Calculated properties

- O8Ti3V in Immm, #71: r²SCAN-L net magnetization 0.08 μB/atom
- Al2B5N7 in C2, #5: DD-r²SCANH calculated widest band gap in the vicinity of the Fermi level 5.846 eV, calculated gap between the highest occupied and lowest unoccupied levels 5.846 eV